Calculated properties

crystal & system & theory & remark & initial-state O 1s binding-energy shift (relative to its element's mean in the defect-free film) [eV] & initial-state O 1s binding-energy shift (relative to the same atom without the defect) [eV] \\
\hline
a-GaZnO (Ga:Zn = 5:1) & O atom (neighbours Ga at 1.83 Å (which has 4 O), Ga at 1.91 Å (4 O), Zn at 1.99 Å (4 O); 2.49 Å from the defect) at interstitial H (charge -1; as H on metal; nearest metals Ga at 1.6 Å, Ga at 2.3 Å, Ga at 2.8 Å, Ga at 2.9 Å and Zn at 3.0 Å) & r2SCAN & not checked against measurements; a learned potential made the glass; usually not the lowest form at this charge; without the cell's charged background, about 0.2 eV higher per unit of positive charge; with the core hole its sign may differ & -0.25 & -0.83 \\